Computed values

Formula, Space group, Theory, Volume [Å³/atom]
AlNbAs₂I₂, P2/m, PBE+D3(BJ), 25.1